DFT results

Q: What does DFT-r2SCAN give for ZnAuPd3 (space group C2/c)?
A: The DOS near EF (about ±0.2 eV) is 0.382 states/eV per atom.